DFT results

We ran DFT (PBEsol) on the Zn_Mg defect in AlB2-type MgB2 [P6/mmm] (1-in-24 replacement) and found that its DOS within ~0.4 eV of EF is 0.217 states/eV per atom.
When Ti3Pd5 [P4/mmm] is calculated with DFT-LDA, the DOS within ~0.4 eV of EF is 0.816 states/eV per atom.
We ran OFR2 on Pd2Zn5 [P4/mbm] and found that its DOS within ~0.4 eV of EF is 0.362 states/eV per atom.
When Pt11In5 [P2/m] is calculated with r2SCAN+SOC, the DOS within ~0.4 eV of EF is 0.401 states/eV per atom.
When the Va_Ir[0] defect (next to 12 Ir) in RuIr3 [P4/mmm] (32-atom supercell) is calculated with SG4, the DOS within ~0.4 eV of EF is 0.924 states/eV per atom.
We ran r2SCAN-L on an erbium-on-ruthenium substitution in rutile ruthenium(IV) oxide (1 in 8) (remark: doubtful: the cells may be in different spin or electronic states, so their differences needn't come from the stated change) and found that its DOS within ~0.4 eV of EF is 0.536 states/eV per atom, its degree of spin polarisation around EF is -9.95 % and its total magnetic moment per cell is 1.535 μB.
We ran r2SCAN+rVV10 on RuIrO4 [I41md] and found that its DOS within ~0.4 eV of EF is 0.450 states/eV per atom.
When TaW2CN2 [P3m1] is calculated with LAK, the DOS within ~0.4 eV of EF is 0.293 states/eV per atom.
We ran HSE06 hybrid DFT on the Hf_Ta defect (next to 8 W) in Ta4W3Ir [Pmmm] (x_Hf = 12.5%) and found that its DOS within ~0.4 eV of EF is 0.439 states/eV per atom.
When the Mg_In defect (site 3 of 3) in Ba2Ag3In4Ga [C222] (1-in-12 replacement) is calculated with HISS, the DOS within ~0.4 eV of EF is 0.443 states/eV per atom.
We ran DFT (PBEsol) on the Cu_i[0] defect in Sc3Cu [Immm] (36-atom supercell) and found that its DOS within ~0.4 eV of EF is 1.154 states/eV per atom.
We ran r2SCAN+D3(BJ)-ATM on BaSrZrTaO6 [F-43m] and found that its DOS within ~0.4 eV of EF is 0.191 states/eV per atom.
We ran r2SCAN meta-GGA on the Va_Si[0] defect in Zr6FeSi2 [P31m] (27-atom supercell) and found that its DOS within ~0.4 eV of EF is 1.035 states/eV per atom.
When the Zn_In defect in Mg6In2Ga [P-62m] (1-in-6 replacement) is calculated with revTPSS (remark: doubtful), the DOS within ~0.4 eV of EF is 0.320 states/eV per atom.
When the Nb_U defect (10-fold site) in U3Al2Si3 [I4cm] (1-in-12 replacement) is calculated with AM05, the DOS within ~0.4 eV of EF is 1.609 states/eV per atom.
We ran r2SCAN meta-GGA on the Va_Y[0] defect in Y2HfP3 [P-3m1] (24-atom supercell) and found that its DOS within ~0.4 eV of EF is 0.191 states/eV per atom.